crystal  symmetry  case  functional  remark  result
Na4TaNb3O12  Im-3m, no. 229  -  DFT-PBE  doubtful: it includes the strain energy of another functional's geometry  energy of mixing from NaTaO3 and NaNbO3 in the Pm-3m structure 0.204 meV/atom
Si4CGe3  Amm2, no. 38  -  DFT-PBEsol  -  lattice constant a 3.714 Å; lattice constant b 7.473 Å; lattice constant c 10.53 Å
Ge2Sb4Se3Te5  Cm, no. 8  free-standing 2D crystal, 2 layers  DFT-r2SCAN  doubtful  ionization energy 5.88 eV
Mo4Te3S5  Cm, no. 8  Sc_Mo defect (next to 4 S and 2 Te), 12.5% Sc  r2SCAN+D3(BJ)  doubtful: the moment doesn't fit the electron count, so bands are partly filled on this k-mesh  net spin moment of the cell 0.540 μB; largest spin moment on one atom 0.153 μB
GaAlN2  R-3m  (11-20) surface, 5.9 Å film  DFT-PBEsol  -  surface energy 2.46 J/m²
AgCu (11-20) surface  P3m1, no. 156  4.1 Å film  DFT (LDA)  doubtful  work function 4.76 eV
SnGe4 (100) surface  C2/m, no. 12  18.2 Å film, hydrogen-capped  DFT-PBE  -  distance between the film's outermost nuclei other than H 17.11 Å; shortest distance between two atoms other than H 2.444 Å
GeSi2N4 (010) surface  P2_1/m, no. 11  5.9 Å film  DFT (LDA)  doubtful: it includes the strain energy of another functional's geometry  surface energy 2.78 J/m²